Simulation summary

V2(PO4)3 in #2 / r2SCAN+U / computed energy band gap: 0.75 eV
Hf4CS5 in C2/m / DFT-HSE06 / computed energy band gap: 0.00 eV
Pd8Ga2Ge in #71 / DFT-r2SCAN / computed energy band gap: 0.00 eV
RaAm(PO4)2 in #15 / DFT-HSE06 / computed energy band gap: 2.03 eV
ordered Ba0.5Sr0.5CuSb in #164 / DFT-HSE06 / computed energy band gap: 0.21 eV
La2MnRhO6 in #12 / DFT-HSE06 / computed energy band gap: 1.67 eV
C7H8Cl2Pt in C2/c / r2SCAN+rVV10 / computed energy band gap: 3.25 eV
Rb2K3NaCl6 in #12 / DFT-HSE06 / computed energy band gap: 6.38 eV
KGaHfCl6 in P-31c / r2SCAN+rVV10 / computed energy band gap: 3.25 eV
SrRuF5 in #15 / DFT-r2SCAN / computed energy band gap: 0.81 eV
AgAlGeO4 in #82 / DFT-HSE06 / computed energy band gap: 3.46 eV
SeO2 in #19 / DFT-HSE06 / computed energy band gap: 4.80 eV
RbFeS2 in Immm / DFT-HSE06 / computed energy band gap: 2.42 eV
AlTiTaO6 in P-31c / DFT-HSE06 / computed energy band gap: 3.98 eV
Fe2AsP3 in Pm / GW (G0W0@r2SCAN) / computed energy band gap: 0.63 eV
Ba2FeScAsO3 in P4/nmm / DFT-HSE06 / computed energy band gap: 1.40 eV
Rb4NaPu3O12 in Im-3m / DFT-HSE06 / computed energy band gap: 2.30 eV
NiNb2O6 in #12 / DFT-HSE06 / computed energy band gap: 3.04 eV [expt.: NiNb2O6 (columbite-type orthorhombic, Pbcn): band gap = 2.2 eV]
Sr2Mg4InSn3 in #115 / DFT-r2SCAN / computed energy band gap: 0.00 eV
TlHoSe2 in #166 / DFT-HSE06 (remark: 4f levels left out) / computed energy band gap: 1.67 eV
Mg2BiH in Pnma / DFT-HSE06 / computed energy band gap: 1.00 eV
CsKZrS3 in #15 / DFT-HSE06 / computed energy band gap: 3.00 eV
Pt2AuIn in #123 / DFT-HSE06 / computed energy band gap: 0.00 eV
K2TiBr4Cl2 in #12 / DFT-HSE06 / computed energy band gap: 2.64 eV
NaRuCl5 in #15 / DFT-HSE06 / computed energy band gap: 1.57 eV
Ba2SeF2 in #139 / r2SCAN+rVV10 / computed energy band gap: 3.20 eV
Fe2BiO in #141 / DFT-HSE06 / computed energy band gap: 0.00 eV
Ni3InTe2 in #139 / DFT-HSE06 / computed energy band gap: 0.00 eV
C6H2K2N2O4 in #62 / DFT-HSE06 / computed energy band gap: 3.83 eV
In(SeO3)(OH) in #2 / DFT-HSE06 / computed energy band gap: 5.17 eV
La3AsPO in #11 / DFT-HSE06 / computed energy band gap: 0.00 eV
SrAgIO6 in #149 / DFT-HSE06 / computed energy band gap: 1.86 eV